Formula  Symmetry  System  Functional  Remark  Result  experiment
Mg4Mn4Si3Ge  I4mm  -  r²SCAN  not the ground state  ρ_calc 4.113 g cm⁻³; avg. NN distance rNN 2.547 angstrom; lattice parameter a 5.449 angstrom; cell parameter along the c axis 12.89 angstrom; mean bond length at the Si site for 4-fold coordination 2.426 angstrom; mean bond length at the Ge site for 4-fold coordination 2.500 angstrom  -
Ba2Zn3  P-3m1  -  r²SCAN  -  ρ_calc 4.776 g cm⁻³; avg. NN distance rNN 2.902 angstrom; lattice parameter a 4.372 angstrom; cell parameter along the c axis 9.890 angstrom; mean distance between the barium site and the 7 closest atoms 3.617 angstrom  -
PtZn2Al  Pmmn  -  r²SCAN  -  ρ_calc 10.31 g cm⁻³; avg. NN distance rNN 2.621 angstrom; lattice parameter a 4.437 angstrom; length of lattice vector b 5.349 angstrom; cell parameter along the c axis 4.791 angstrom; mean distance between the platinum site and the 10 closest atoms 2.700 angstrom  -
ScRhPd2  P4/mmm  -  r²SCAN  -  ρ_calc 9.741 g cm⁻³; avg. NN distance rNN 2.780 angstrom; lattice parameter a 3.932 angstrom; cell parameter along the c axis 3.978 angstrom; mean distance between the palladium site and the 12 closest atoms 2.791 angstrom  -
rock-salt GeSe  Fm-3m  -  r²SCAN  -  ρ_calc 5.675 g cm⁻³; avg. NN distance rNN 2.810 angstrom; lattice parameter a 5.619 angstrom; mean distance between the selenium site and the 6 closest atoms 2.810 angstrom  a = 5.73 Å (high-temperature cubic B1); GeSe (orthorhombic, Pnma): density 5.56 g/cm³
Sc2TiRh3  Cmmm  -  r²SCAN  -  ρ_calc 7.734 g cm⁻³; avg. NN distance rNN 2.696 angstrom; lattice parameter a 4.528 angstrom; length of lattice vector b 13.55 angstrom; cell parameter along the c axis 3.125 angstrom; d_avg (Rh site to first-shell neighbours) 2.885 angstrom  -
In4P3Bi  P-43m  -  r²SCAN  -  ρ_calc 5.525 g cm⁻³; avg. NN distance rNN 2.626 angstrom; lattice parameter a 6.116 angstrom; mean distance between the bismuth site and the 4 closest atoms 2.804 angstrom  -
Na8Se3O  Pm-3m  -  PBEsol  -  ρ_calc 2.655 g cm⁻³; avg. NN distance rNN 2.684 angstrom; lattice parameter a 6.489 angstrom; mean bond length at the O site for 8-fold coordination 2.619 angstrom; mean bond length at the Se site for 8-fold coordination 2.879 angstrom  -
Ir3Sn2Pb  R32  -  r²SCAN  -  ρ_calc 14.17 g cm⁻³; avg. NN distance rNN 2.694 angstrom; lattice parameter a 6.989 angstrom; cell parameter along the c axis 16.98 angstrom; mean bond length at the Sn site for 6-fold coordination 2.705 angstrom; mean bond length at the Pb site for 6-fold coordination 2.768 angstrom  -
ZnO  P63/m  -  r²SCAN  -  ρ_calc 4.749 g cm⁻³; avg. NN distance rNN 1.899 angstrom; lattice parameter a 7.712 angstrom; cell parameter along the c axis 3.315 angstrom; mean distance between the zinc site and the 4 closest atoms 1.978 angstrom  ZnO (P63mc): density 5.61 g/cm³ (theoretical density)
CsZnSbBr6  P312  -  r²SCAN  -  ρ_calc 3.756 g cm⁻³; avg. NN distance rNN 2.766 angstrom; lattice parameter a 7.037 angstrom; cell parameter along the c axis 8.240 angstrom; mean bond length at the Br site for 2-fold coordination 2.727 angstrom  -
CrGe (chromium monogermanide)  P213  under biaxial strain of +1.5% in the (001) plane  r²SCAN  -  ρ_calc 7.278 g cm⁻³; avg. NN distance rNN 2.484 angstrom; minimum first-shell distance around Ge 2.484 angstrom; distance from Ge to its farthest first-shell neighbor 3.012 angstrom; strain perpendicular to the (001) plane -0.731 %  -